AM05 gives Bi substituting for Sb in Hf6InSb (Pm-3) (1 in 4) a density of states within about 0.4 eV of the Fermi energy of 1.082 states/eV per atom.